When a neutral Sn atom on Al's site in clean AlN(11-20) (1.07 nm² cell) is calculated with r2SCAN+rVV10 (remark: its k-points omit Γ, so the gap may be too wide; the reference has a trapped carrier, so it depends on that one's depth), the theoretical gap of the thin slab with its surface states (with Sn in the fifth atomic layer) is 0.50 eV.